Task: estimate the PET-OMat-S (machine-learned potential) result for TaVSn2S6TeSe (P3m1) (remark: doubtful: it includes the strain energy of another functional's geometry).
Answer: E_mix (ref. Ta2Sn2S6TeSe and V2Sn2S6TeSe, both P3m1) -16.50 meV atom⁻¹